{"formula": "(1 0 0)-oriented ordered SrS0.8Se0.2 surface", "sg": "C2/m", "case": "12.3 Å film", "xc": "DFT (LDA)", "IP [eV]": 3.3}
{"formula": "Ir5Cu2", "sg": "Immm", "xc": "DFT-r2SCAN", "DOS within ~0.4 eV of EF [states/eV per atom]": 0.910}
{"formula": "MgIn2Se4", "sg": "Fd-3m", "case": "neutral selenium vacancy defect, 28-atom cell, from the pure elements", "xc": "r2SCAN+rVV10", "E_form [eV]": 2.8}
{"formula": "(0 1 0)-oriented ZrPtGe surface", "sg": "Pnma", "case": "5.9 Å film", "xc": "DFT-PBEsol", "computed Eg [eV]": 0.0}
{"formula": "ZnV2O4", "sg": "R3m", "xc": "r2SCAN+D3(BJ)-ATM", "maximum local spin moment [μB]": 1.642, "lab value": "ZnV2O4 (Fd-3m): ordered moment 0.8 μB (for V)"}
{"formula": "Cs3PoSe", "sg": "P-6", "case": "antimony dopant on a polonium site (site 2 of 2), 1 in 6", "xc": "optB86b-vdW", "computed largest spacing between adjacent energy levels near the Fermi level [eV]": 0.563, "computed highest occupied to lowest unoccupied eigenvalue gap [eV]": 0.094}
{"formula": "CaY3", "sg": "P-6m2", "case": "hafnium dopant on an yttrium site (next to 12 Y), 1 in 27", "xc": "PET-MAD-S 1.6 (machine-learned potential)", "substitution energy [eV]": 0.6}
{"formula": "(10-11)-oriented ilmenite-type ZnGeO3 surface", "case": "16.5 Å film", "xc": "HSEsol", "EA [eV]": 4.6}